First-principles data

O vacancy with added S near the amorphous Al2O3/amorphous InGaZnO4 interface (0.6 angstroms inside the Al2O3 (amorphous) from interface 1) was studied in DFT (r2SCAN) (remark: one site in one model; a lower structure may be missing; includes a wider rearrangement of the stack; its depth differs with its charge; not checked against measurements), where its passivation reaction energy (negative if exothermic) exchanging atoms with orthorhombic S8 (Fermi level at mid-gap of amorphous InGaZnO4) equals 1.65 eV and its passivation reaction energy using H2S as the source and giving off H2 (negative for exothermic), with EF at mid-gap of amorphous InGaZnO4 equals 1.93 eV.
O vacancy with added S near the amorphous SiO2/amorphous InGaZnO4 interface (model 2) (0.4 angstroms inside the SiO2 (amorphous) from interface 1) was studied in HISS (remark: one site in one model; includes a wider rearrangement of the stack; not checked against measurements), where its passivation reaction energy (negative if exothermic) exchanging atoms with orthorhombic S8 (Fermi level at mid-gap of amorphous InGaZnO4) equals -0.99 eV and its passivation reaction energy using H2S as the source and giving off H2 (negative for exothermic), with EF at mid-gap of amorphous InGaZnO4 equals -0.49 eV.
Within DFT (r2SCAN), a Si dangling bond (backed by three Si, a centre of the Pb family) with added S near the interface of Si4O5N2/Si(001) interface (0.9 Å deep in Si, measured from interface 1) (remark: one site in one model; the site was built around H, so may be tight; a lower structure may be missing; the passivant also bonds to other atoms; includes a wider rearrangement of the stack; not checked against measurements) is found to have a passivation reaction energy (negative if exothermic) exchanging atoms with orthorhombic S8 (Fermi level at mid-gap of Si) of -0.53 eV and a passivation reaction energy (negative if exothermic) from H2S, releasing H2 (Fermi level at mid-gap of Si) of -0.25 eV.
Within HISS, a V_N–S complex near the Si(001)/Si3N4 interface (0.1 Å deep in Si, measured from interface 1) (remark: one site in one model; not checked against measurements) is found to have a passivation reaction energy (negative if exothermic) exchanging atoms with orthorhombic S8 (Fermi level at mid-gap of Si) of -3.55 eV and a passivation reaction energy (negative if exothermic) from H2S, releasing H2 (Fermi level at mid-gap of Si) of -3.05 eV.
Within DFT (r2SCAN), an O vacancy–S complex near the amorphous Al2O3/bixbyite In2O3(001) interface (0.1 angstroms inside the Al2O3 (amorphous) from interface 1) (remark: one site in one model; a nearby site is lower; a lower state of another sort isn't counted; a lower structure may be missing; not checked against measurements) is found to have a passivation reaction energy (negative if exothermic) exchanging atoms with orthorhombic S8 (Fermi level at mid-gap of bixbyite In2O3) of 1.81 eV and a passivation reaction energy (negative if exothermic) from H2S, releasing H2 (Fermi level at mid-gap of bixbyite In2O3) of 2.09 eV.